Computed values

Calculations on tantalum niobium carbide (Ta₂Nb₂C₃) (C2/m) with r²SCAN yield a volumetric mass density of 11.11 g/cm³, an energy relative to the most stable decomposition products of 9 meV atom⁻¹, a cohesive energy (E_coh) of 8.04 eV/atom and a density of states at the Fermi level of 0.36 per eV per atom.